Simulation summary

Within SOGGA, tetragonal ordered Ba0.5Sr0.5Co2P4 (space group P4/mmm, No. 123) (external pressure of 3 GPa) is found to have a density of states within about 0.4 eV of the Fermi level of 0.549 states/eV per atom.

orthorhombic Ti2NbNi3Cu3Al3 (space group Imm2, No. 44) was studied in GGA-PBEsol, where its density of states within about 0.4 eV of the Fermi level equals 0.389 states/eV per atom.

trigonal ordered Cd2SnSe0.5Te2.5 (space group P3m1, No. 156) (in the unit cell of Pb4Sn2SeTe5) was studied in HSE06 hybrid DFT, where its density of states within about 0.4 eV of the Fermi level equals 0.101 states/eV per atom.

orthorhombic Pt2NiSi (space group Fmmm, No. 69) (in the unit cell of Pt2NiGe) was studied in GGA-PBEsol (remark: doubtful: the average over energy may be far from the value at the Fermi level itself, and can even change the other way), where its density of states within about 0.4 eV of the Fermi level equals 0.542 states/eV per atom.

Within HSE06 hybrid DFT, orthorhombic Nb3Ru5Co4 (space group Pmmm, No. 47) is found to have a density of states within about 0.4 eV of the Fermi level of 0.654 states/eV per atom.

Within GGA-PBEsol, monoclinic Ta4ReS10 (space group Cm, No. 8) (in the unit cell of Ta4ReSe10) is found to have a density of states within about 0.4 eV of the Fermi level of 0.423 states/eV per atom and a largest spin moment on one atom of 0.000 μB.

Within GGA-PBEsol, SrCaAgMg (space group Cm) is found to have a density of states within about 0.4 eV of the Fermi level of 0.762 states/eV per atom, a highest zone-centre vibration of the computed cell of 212.9 cm⁻¹ and an energy relative to the Pm order of -1.998 meV/atom.

tetragonal Sc2Ni9Ga (space group P4/mmm, No. 123) ((001) in-plane biaxial strain of +2.4%) was studied in GGA-PBEsol (remark: doubtful: the run may have ended in a false, metastable or unconverged electronic or spin state), where its density of states within about 0.4 eV of the Fermi level equals 1.101 states/eV per atom, its largest spin moment on one atom equals 0.000 μB, its energy relative to the unstrained cell equals 7.604 meV/atom and its mean in-plane stress, positive in tension equals 3.421 GPa.